With PET-MAD-S 1.6 (machine-learned potential), we obtain for wurtzite Si0.5Ge0.5 (space group P63mc) a mean atomic volume of 21.4 Å^3/atom.

With DFT (PBEsol), we obtain for tetragonal SrPb2SnO (space group P4/mmm) a mean atomic volume of 25.0 Å^3/atom.

With r2SCAN meta-GGA, we obtain for TaW2Mo (space group Immm) (at 8 GPa) a mean atomic volume of 15.8 Å^3/atom.

Calculations on HfZrGe2O8 (space group Cm) with SevenNet-l3i5 (machine-learned potential) yield a mean atomic volume of 12.7 Å^3/atom.

Calculations on monoclinic KHS (space group P21/m) with DFT (PBEsol) yield a mean atomic volume of 22.4 Å^3/atom.

Calculations on tetragonal GeSi5 (space group I-4m2) with r2SCAN meta-GGA yield a mean atomic volume of 20.5 Å^3/atom.

Calculations on Cd2HfO4 (space group C2/m) with HSE06 hybrid DFT yield a mean atomic volume of 14.1 Å^3/atom.

Calculations on monoclinic AgInTe2O8 (space group C2/m) with r2SCAN+SOC yield a mean atomic volume of 16.0 Å^3/atom.